{"compound": "Cd3ZnSe4", "space_group": "P-43m", "method": "G₀W₀@r2SCAN, before the exciton", "calculated QP gap Eg (G₀W₀, no e–h interaction) [eV]": 1.88}
{"compound": "brownmillerite Ba2In2O5", "method": "G₀W₀@r2SCAN, before the exciton", "calculated QP gap Eg (G₀W₀, no e–h interaction) [eV]": 2.57}
{"compound": "HgZn2Te3", "space_group": "Cc, No. 9", "method": "G₀W₀@r2SCAN, before the exciton", "calculated QP gap Eg (G₀W₀, no e–h interaction) [eV]": 1.56}
{"compound": "Zn(SH)Br", "space_group": "P6_3mc, No. 186", "method": "G₀W₀@r2SCAN, before the exciton", "calculated QP gap Eg (G₀W₀, no e–h interaction) [eV]": 4.84}
{"compound": "HoTa3O9", "space_group": "P2_1/m, No. 11", "method": "G₀W₀@r2SCAN, before the exciton", "remark": "4f levels left out", "calculated QP gap Eg (G₀W₀, no e–h interaction) [eV]": 5.28}
{"compound": "monoclinic In2Ge2O7", "method": "G₀W₀@r2SCAN, before the exciton", "calculated QP gap Eg (G₀W₀, no e–h interaction) [eV]": 4.53}
{"compound": "chalcopyrite MgGeAs2", "method": "G₀W₀@r2SCAN, before the exciton", "calculated QP gap Eg (G₀W₀, no e–h interaction) [eV]": 1.77}
{"compound": "SnGeO4", "space_group": "I41md", "method": "G₀W₀@r2SCAN, before the exciton", "calculated QP gap Eg (G₀W₀, no e–h interaction) [eV]": 3.53}